DFT results

Within MACE-MPA-0 (machine-learned potential), Al3NP2 (C222, no. 21) is found to have a heat of formation of -0.76 eV atom⁻¹.